Computed values

Calculations on a sheet of MgAl2Se4 in R-3m (2 layers) with r2SCAN+D3(BJ) yield a reciprocal of the direction-averaged inverse hole effective mass of 0.591 m₀.
With GGA-PBEsol, we obtain for Ga on the Co site (GaCo) in monoclinic CoPb2TeO6 in #12 (on 1 of 4 sublattice sites) a calculated occupied-unoccupied gap of 0.000 eV.